InGaZnO<sub>4</sub> in the amorphous state, O atom (bonded to 1 In, 1 Ga and 1 Zn; to 1 In, 1 Ga and 2 Zn without the defect; 3.60 Å from the defect) at an O vacancy holding one H (charge +1; as H on metal; the missing O was bonded to 1 Ga and 2 Zn; nearest metals Zn at 1.9 Å, Zn at 2.1 Å, Ga at 2.1 Å, Zn at 2.8 Å and In at 3.3 Å)
functional: r2SCAN
remark: such values missed their lab check; a learned potential made the glass; includes a lasting rearrangement of the glass
¹⁷O quadrupole coupling constant (C_Q): 5.57 MHz
EFG asymmetry parameter η: 0.17